Simulation summary

## Al$_7$BN$_8$ [Cm, no. 8], point defect Zn$_{\mathrm{i}}$, an ordered alloy
HSE06 hybrid DFT results
remark: this charge state isn't settled
distance from the Zn atom to its nearest neighbour, B (charge -2): 1.90 Å